Computed values

InAlPAs (space group R3m), -0.5% biaxial strain in the (0001) plane / r²SCAN / unit-cell edge length a: 4.075 Å / lattice constant c: 20.07 Å / ρ$_{calc}$: 4.274 g cm⁻³ / mean NN distance: 2.428 Å / shortest In–X distance (X in the first shell): 2.525 Å / largest In–ligand distance in the first coordination shell: 2.639 Å